DFT results

Nb3SBr7 in P3m1, sheet, 1 layer; LDA; theoretical smallest direct gap: 0.788 eV
Cs2CuBrCl6 in I4/mmm, (100) surface, 3.7 Å film; HSE06; theoretical smallest direct gap: 1.362 eV
germanium ditelluride (GeTe$_{2}$), slab model of the (001) surface, about 12 Å thick, with sulfur in place of the outermost tellurium; HSE06; theoretical smallest direct gap: 0.931 eV
CaTlSbCl6 in P312; mBEEF; theoretical smallest direct gap: 3.704 eV
Cs$_{2}$CdGeTe$_{4}$ in I$\bar{4}$2m, (1 0 0)-oriented surface, slab thickness = 4.5 Å; GGA-PBEsol; theoretical smallest direct gap: 1.433 eV
ordered CdS$_{0.5}$Te$_{0.5}$ in Pmn2$_{1}$, (1 0 0)-oriented surface, slab thickness = 6.5 Å; HSE06; theoretical smallest direct gap: 2.458 eV
BiGaO$_{3}$ (bismuth gallium oxide) in R$\bar{3}$, (11$\bar{2}$0)-oriented surface, slab thickness = 7.8 Å; HISS; theoretical smallest direct gap: 4.641 eV
Ba$_{2}$HgAsSb in P2$_{1}$/m; vdW-DF3-opt1; theoretical smallest direct gap: 0.239 eV